PBEsol ΔSCF on r²SCAN+rVV10 geometries gives a surface O atom (bonded to H and Ge, and to Al of the adsorbate; 0.1 Å below the adsorbate-free surface's top heavy atom) beside the adsorbed product of the step O-H* + AlMe2(OiPr) → O-AlMe(OiPr)* + CH4 on Ge(100)(2×1) with 0.5 ML OH and 0.5 ML H paired on each dimer, with OH confined to one side of the row (coverage 0.78 per nm²) (remark: its lab check passed, but had no case like this; the product may have lower forms) a core-level O 1s binding energy (from the vacuum level of the adsorbate-free surface, calibrated to one measured line) of 537.39 eV.
optB88-vdW//rev-vdW-DF2 predicts that the reaction SiH2Cl2* → SiH2Cl* + Cl* on Si-terminated NbSi2(10-12) precovered with 7.8 CH3O per nm² (1.53 nm² cell) (remark: the same calculation in rev-vdW-DF2 missed its lab check on clean surfaces' barriers; the surface itself rearranges; the layer rearranges into a higher form than its reference, and a lower one may exist; only an estimate, as no saddle converged; it binds differently on the clean surface; further bonds break past the saddle) has an energy of the transition state less that on the clean surface, both relative to the gas of 1.87 eV.